When monoclinic Pb4 S1 Se1 Te2 (space group Pm, No. 6) is calculated with LDA (remark: doubtful: it includes the strain energy of another functional's geometry), the formation energy per atom is -0.39 eV per atom. When trigonal Pt4 S3 Se4 Te1 (space group P3m1, No. 156) is calculated with LDA, the formation energy per atom is -0.02 eV per atom. We ran PBE on monoclinic Ge1 Ni2 Ru2 Si3 (space group Pm, No. 6) and found that its average volume per atom is 13.3 Å³ per atom. When a sheet of B2CTe (two layers, turned 180°, B over B) is calculated with rev-vdW-DF2 (remark: doubtful), the WF is 3.14 eV. We ran LDA on a two-dimensional structure of WS₂ (tungsten disulphide) (two layers, turned 180°, S over W) and found that its E_vac − E_CBM is 4.21 eV. We ran WC on hexagonal Fe1 Mn1 Ni2 (space group P6̄m2, No. 187) (1 + 1 superlattice) and found that its near-Fermi-level density of states (DOS, window half-width ≈ 0.4 eV) is 1.316 states/eV per atom, its spin polarisation of the electronic states near the Fermi level is -9.18 % and its largest on-site spin moment is 2.343 μB. We ran PET-MAD-S 1.6 (machine-learned potential) on CdMgZn2Se2S2 (space group P-42m) (2 + 2 superlattice) and found that its average volume per atom is 23.3 Å³ per atom. We ran PBE on Sn2Si3Ge3 (space group P21) (2 + 2 superlattice) and found that its density is 4.446 g cm⁻³, its average nearest-neighbor distance is 2.463 angstrom, its cell length a is 6.820 angstrom, its lattice parameter b is 7.158 angstrom, its c is 8.256 angstrom and its interaxial angle β in the conventional cell is 90.01 degrees. We ran LDA on a two-dimensional structure of MoSe₂ (molybdenum diselenide) (two layers, turned 180°, Se over Mo) and found that its E_vac − E_CBM is 4.21 eV. We ran LDA on orthorhombic Al3 As2 P1 (space group Imm2, No. 44) (remark: doubtful) and found that its me* is 0.34 m0. When SnPtSe2S2 (space group P2/m) (4 + 4 superlattice) is calculated with rev-vdW-DF2, the average volume per atom is 22.4 Å³ per atom. We ran rigid-ion Morse (force field) on tetragonal Ge1 O4 Sn1 (space group P4̄2₁m, No. 113) (2 + 2 superlattice) and found that its average volume per atom is 10.6 Å³ per atom. When ZnCdSeTe (space group Pmm2) (1 + 1 superlattice) is calculated with AM05, the me* is 0.07 m0. We ran MACE-MPA-0 (machine-learned potential) on cubic Al4 Ti1 W1 (space group F4̄3m, No. 216) and found that its formation energy per atom is -0.11 eV per atom. We ran PBE on orthorhombic Mo4 Ta1 W1 (space group Cmme, No. 67) (2 + 2 superlattice) (remark: doubtful: it includes the strain energy of another functional's geometry) and found that its formation energy per atom is -0.04 eV per atom. When hexagonal Hf2 Mo1 N4 W1 (space group P6̄m2, No. 187) (1 + 1 superlattice) is calculated with PBE, the average volume per atom is 10.9 Å³ per atom. We ran WC on a sheet of BiSbSeTe2 (two layers, turned 180°, Te over Se) and found that its theoretical minimum direct band gap is 0.513 eV. We ran RPBE on orthorhombic Al1 Ga2 In1 Sb4 (space group Pmm2, No. 25) (1 + 1 superlattice) and found that its theoretical E_gap is 0.00 eV. We ran PBE+D3(BJ) on monoclinic S1 Se2 Sn2 Te1 (space group Cm, No. 8) (1 + 1 superlattice) and found that its density is 5.837 g cm⁻³, its average nearest-neighbor distance is 2.714 angstrom, its cell length a is 13.78 angstrom, its lattice parameter b is 3.867 angstrom, its c is 6.692 angstrom and its interaxial angle β in the conventional cell is 117.7 degrees. When monoclinic Ge1 Ni1 Pd1 Si1 (space group Pm, No. 6) (1 + 1 superlattice) is calculated with LDA, the theoretical E_gap is 0.00 eV. When AlGaP2 (space group P-4m2) (1 + 1 superlattice) is calculated with GFN1-xTB (tight binding), the average volume per atom is 21.9 Å³ per atom. When a sheet of FeBr2 (two layers, parallel, Br over Fe) is calculated with PBE, the WF is 5.10 eV. When monoclinic Ni1 Pd1 Se4 (space group P2/m, No. 10) is calculated with PBE, the average volume per atom is 19.8 Å³ per atom. When tetragonal Ce1 La1 Se2 Ta2 (space group P4mm, No. 99) is calculated with PBE, the near-Fermi-level density of states (DOS, window half-width ≈ 0.4 eV) is 1.586 states/eV per atom.